Computed values

HSEsol gives a 2D sheet of 4H-tin disulfide (P6_3mc) (layer count 3) an ionization energy of 7.28 eV. Experiment gives SnS2 (P-3m1) an ionisation energy of 6.44 eV (single crystal, 300 K, slight surface contamination, possible band bending, XPS).
DFT-LDA gives a 2D sheet of Co1 Fe1 Se1 Te1 (Pmm2) (1-layer slab) (remark: doubtful: it includes the strain energy of another functional's geometry) an energy of formation of -0.04 eV/atom.
r2SCAN meta-GGA predicts that Al3 O6 Sc1 (Cm) has a lattice constant a of 10.81 Å, a lattice constant b of 2.926 Å and a lattice constant c of 6.337 Å.
DFT-LDA predicts that GeSnSi2O8 (Pmmm) has a hole mass (harmonic mean over directions) of 1.462 m_e and an energy of mixing from GeSi3O8 and GeSn3O8 in the Pmmm structure of 114.4 meV/atom.
DFT (PBEsol) predicts that the (10-10) surface of Cu5 Pt1 (P-3m1) (thickness t = 6.8 Å) has a mean distance to the nearest neighbour of 2.466 Å, a distance between the film's outermost nuclei of 5.681 Å and a shortest distance between two atoms of 2.435 Å.
PBE+D3(BJ) gives Fe1 Nb1 Te3 (P2_1/m) a mean spacing of the layers of 6.764 Å.
PBE+D3(BJ) predicts that a 2D sheet of hafnium ditelluride (P-3m1) (layer count 3) has a mean distance to the nearest neighbour of 2.875 Å, a height between the outermost atoms of 16.83 Å and a mean spacing of the layers of 6.613 Å.
optB88-vdW gives Al2 Li3 (R-3m) (remark: doubtful: it includes the strain energy of another functional's geometry) an energy of formation of -0.26 eV/atom.
DFT (PBEsol) predicts that C40 NbSi2 (P6222) has a density of states within about 0.4 eV of the Fermi level of 0.320 states/eV per atom.
DFT (PBEsol) predicts that Al2 As1 Ga1 In1 Sb3 (Pm) has a density of 4.890 g/cm³, a mean distance to the nearest neighbour of 2.586 Å, a lattice constant a of 7.478 Å, a lattice constant b of 4.354 Å, a lattice constant c of 7.505 Å and a β of the conventional cell of 109.4 °.
DFT (PBE) gives the (11-20) surface of Ni1 Si4 Ti1 (R-3m) (thickness t = 3.7 Å) a density of states within about 0.2 eV of the Fermi level of 0.518 states/eV per atom.
DFT (PBEsol) predicts that a 2D sheet of Bi1 Sb1 Se2 Te1 (R3m) (layer count 2) has an ionization energy of 5.34 eV.
DFT (PBE) predicts that a H_{i} (q = 0) center in Pd1 S6 Ta2 (C2/m) (27-site supercell, all Δμ = 0 relative to the elemental phases) (remark: doubtful: it includes the strain energy of another functional's geometry) has a defect formation energy of 0.22 eV.
DFT (PBE) predicts that GeSi4C (P3m1) has a density of states within about 0.4 eV of the Fermi level of 0.104 states/eV per atom.
DFT (PBEsol) gives the (010) surface of Mg1 O2 Zn1 (Pmc2_1) (thickness t = 16.8 Å) a surface energy of 1.31 J/m2.
PBE+D4 predicts that the (10-10) surface of 4H-SiC (P63mc) (10.7 Å film, hydrogen-capped) (remark: doubtful: it includes the strain energy of another functional's geometry) has a surface energy relative to the bulk and H2 molecules of 0.256 J/m².
DFT (PBE) predicts that the (001) surface of Al4 Ge1 O8 (C2/m) (thickness t = 15.2 Å) has an ionization energy of 6.58 eV.
DFT (PBEsol) gives the (001) surface of CsSi (Cmcm) (9.7 Å film) a work function of 1.90 eV.
HSE06@PBE predicts that the (100) surface of HZO (I-4m2) (thickness t = 6.0 Å) has an electron affinity of 2.08 eV.
HSE06@PBE predicts that a sheet of SnGeSSe3 (Cm) (4 layers) has a calculated band gap of 0.74 eV.
DFT (PBEsol) predicts that Zr2N (P42/mnm) has a lattice constant a of 5.371 Å and a lattice constant c of 3.276 Å.
DFT (PBE) predicts that a V_{P} (q = 0) center (next to 4 In) in Al1 In3 P4 (Pmm2) (supercell size: 32 atoms) has a mean outward shift of the defect site's first shell of neighbours of -0.271 Å and a largest shift of a host atom of 0.406 Å.
revTPSS gives a N_{C} center (site 4 of 8) in C8 Mo3 Si5 (P3m1) (with 12.5% nitrogen) a density of states within about 0.4 eV of the Fermi level of 0.419 states/eV per atom.
HSE06@PBE predicts that the (001) surface of pyrite-type zinc disulfide (thickness t = 12.0 Å) has an electron affinity of 3.34 eV.